Calculated properties

At the MACE-MPA-0 (machine-learned potential) level, a neutral Mg_Zn center in MgZnGe₂O₆ in R3, No. 146 (40-atom cell, from the pure elements) shows a ΔE_f of -2.85 eV.
According to SevenNet-0 (machine-learned potential), a neutral V_La center in LaSi₂TaO₈ in I4̄m2, No. 119 (48-atom cell, from the pure elements) has a ΔE_f of 12.53 eV.
At the LDA level, a neutral Ge_Si center (site 1 of 2) in GeSi₃O₈ in Cmmm, No. 65 (48-atom cell, from the pure elements) (remark: doubtful: it includes the strain energy of another functional's geometry) shows a ΔE_f of 3.18 eV.
According to LDA, a neutral Zr-on-Al antisite (site 1 of 3) in D023 ZrAl3 in I4/mmm (40-atom cell, Al-rich) (remark: doubtful: it includes the strain energy of another functional's geometry) has a ΔE_f of 3.72 eV.
According to PBEsol, a neutral V_O center (next to 4 Ga) in ScInGa₂O₆ in P3m1, No. 156 (30-atom cell, from the pure elements) has a ΔE_f of 4.73 eV.
At the PBE level, a neutral H interstitial in A15 Mo3Si in Pm-3n (32-atom cell, Si-rich) shows a ΔE_f of 1.11 eV.
According to PET-OMat-S+D3(BJ) (machine-learned potential), a neutral V_Ge center in Ge₃Si₃N₈ in R3, No. 146 (28-atom cell, from the pure elements) has a ΔE_f of 8.17 eV.
At the PET-OMat-S (machine-learned potential) level, a neutral Si_Sn center in SnSi₅ in P31m, No. 157 (36-atom cell, Si-rich) shows a ΔE_f of 0.18 eV.
At the PBEsol level, a neutral V_As center in Sr₂TlAsI₂ in P6̄m2, No. 187 (under +0.75% of biaxial strain in the (0001) plane (on the ordered crystal's own axes), 24-atom cell, from the pure elements) (remark: doubtful: it includes the strain energy of another functional's geometry) shows a ΔE_f of 1.89 eV.
According to PBEsol, a neutral Al_Ga center in GaAlNAs in P3m1, No. 156 (36-atom cell, from the pure elements) has a ΔE_f of -0.64 eV.
According to PBE+D2, a neutral V_Zn center in zinc silicate in I4̄2d, No. 122 (28-atom cell, from the pure elements) (remark: doubtful: it includes the strain energy of another functional's geometry) has a ΔE_f of 6.51 eV.
According to MACE-MPA-0+D3(BJ) (machine-learned potential), a neutral V_Si center in orthorhombic silicon diselenide in Ibam, No. 72 (under +1.5% of biaxial strain in the (100) plane, 36-atom cell, Se-rich) has a ΔE_f of 1.67 eV.
At the PBEsol level, a neutral V_Nb center in HfNbC₂ in R3̄m, No. 166 (28-atom cell, from the pure elements) shows a ΔE_f of 6.86 eV.
According to PBEsol, a neutral Si vacancy (next to 4 Si) in CSi3 in R3m (28-atom cell, Si-rich) (remark: doubtful) has a ΔE_f of -1.37 eV.
At the MACE-MPA-0 (machine-learned potential) level, a neutral In_Ga center in In₃GaP₂As₂ in Pm, No. 6 (32-atom cell, from the pure elements) shows a ΔE_f of 0.07 eV.
At the r2SCAN level, a neutral V_Ni center in KNi₂Se₂ in I4/mmm, No. 139 (25-atom cell, from the pure elements) shows a ΔE_f of 0.12 eV.